Computed values

crystal & space group & case & functional & remark & result \\
\hline
Ga2InFe13 & Amm2 & - & PBEsol+DMFT & - & largest paramagnetic-state d-shell local moment at long times 2.349 Bohr magnetons; maximum equal-time d-shell moment 2.628 Bohr magnetons \\
Cu2AgPt & P4/mmm & Pd-for-Ag substitution, substituted fraction x = 1/8 & DFT-r2SCAN & - & DOS within ~0.4 eV of EF 0.396 states/eV per atom \\
NiMgSi (010) surface & Pnma & slab thickness = 11.9 Å & HSEsol & - & DOS within ~0.2 eV of EF 0.298 states/eV per atom \\
Zr3PbSrO8 & Cm & - & LC-ωPBE & - & compression modulus 102 GPa \\
GaPtMg2Sr & - & (100)-oriented film, approximately 9 Å thick & HISS & - & DOS within ~0.2 eV of EF 0.437 states/eV per atom \\
SnGe & P-6m2 & neutral Ge vacancy (site 2 of 3), 36-atom cell & DFT-PBEsol & - & theoretical gap between the highest occupied and lowest unoccupied levels 0.000 eV \\
ZnAl2O4 spinel & Fd-3m & Se substituting for Al, 1 in 16 & DFT-PBEsol & - & total spin magnetic moment of the cell 1 Bohr magnetons; largest atomic spin magnetic moment 0.348 Bohr magnetons \\
GdRuO4 & P21/c & - & DFT-HSE06 & not the ground state & magnetic moment 1.67 μB/atom \\
Al5P2AsSb2 & Cm & neutral P on the Al site (next to 1 P and 3 Sb), supercell size: 30 atoms, reference: pure elements & DFT-r2SCAN & - & energy of formation 2.21 eV \\
Zn4TiZr5 & P4/mmm & - & PET-OMAD-S (machine-learned potential) & doubtful: it relaxed to a cell whose proportions differ from the given one's by over 8% & average volume per atom 18.2 Å³ per atom \\
TiZrGe & Ima2 & - & DFT-PBEsol & - & DOS within ~0.4 eV of EF 0.683 states/eV per atom; excess enthalpy over a mechanical mixture of I4/mcm Zr2Ge and I4/mcm Ti2Ge 40.99 meV atom⁻¹ \\
Co4HgCu3S8 & R-3m & - & BEEF-vdW & doubtful: it includes the strain energy of another functional's geometry & excess enthalpy over a mechanical mixture of R-3m HgCoS2 and R-3m CuCoS2 20.06 meV atom⁻¹ \\
PtIrCaSi2 (100) surface & P4/nmm & slab thickness = 4.1 Å & DFT-PBEsol & - & DOS within ~0.2 eV of EF 0.335 states/eV per atom \\
VAlO3 & C2/m & - & SevenNet-0 (machine-learned potential) & - & θD from the mean sound velocity 421.1 K \\
AlAu6Pd2 (100) surface & C2/m & slab thickness = 14.1 Å & DFT-PBEsol & - & E_surf 1.17 J/m² \\
Ag2Si4Bi5As & P1 & - & PET-OMAD-S (machine-learned potential) & - & compression modulus 24 GPa \\